According to r2SCAN meta-GGA, orthorhombic CuAl₂P₅ [Pmn2₁, no. 31] has a ΔE_f of -0.4 eV per atom.